Calculated properties

Q: What does a hydrogen-like model (on r2SCAN's band mass) give for a S atom occupying a P lattice site (SP) in tetragonal Be2GeSiP4 (I-4, No. 82) (remark: a hydrogen-like estimate)?
A: The defect's donor level, below the conduction-band bottom is 0.04 eV and the defect's deepest level, from the nearer band edge is 0.04 eV.